DFT-LDA run on tetragonal ordered PtGeS0.5Se1.5 (I4/mmm), at a pressure of 4 GPa finished: electronic density of states near the Fermi level (within about 0.2 eV) = 0.400 states/eV per atom
PET-OMat-S (machine-learned potential) run on orthorhombic CoPdRhZr (Pmmm) (remark: without LO-TO splitting) finished: top zone-centre optical mode = 219 cm^-1
DFT-LDA run on cubic NbHfF6 (Fm-3m) (remark: doubtful: it includes the strain energy of another functional's geometry) finished: ΔH_f = -3.1 eV per atom
WC run on trigonal SnSeO (P3_1) finished: calculated E_g^dir = 1.278 eV